Computed values

We ran DFT-r2SCAN on monoclinic Cs₂N₂F in C2/m and found that its mean distance d_avg of the 8 nearest atoms from the Cs site is 3.169 Å.